First-principles data

amorphous SiO2 with 4.1 OH per nm², bis(ethylcyclopentadienyl)ruthenium adsorbed on a full inhibitor layer of hexamethyldisilazane (bound by SiMe3(NHSiMe3) + H* → SiC3H9* + SiC3H11N; 2.8 per nm²), 1.45 nm² cell, gas at 10 Pa; transition-state theory on HSE06-D3(BJ)//r2SCAN+rVV10 (remark: not checked against measurements; one patch of a glass that a learned potential made; the slab has a lower form; with estimated vibrations); log10 of the fractional coverage of physisorbed or chemisorbed intact molecules in equilibrium with the gas at 250 °C, not counting reactions: -9.3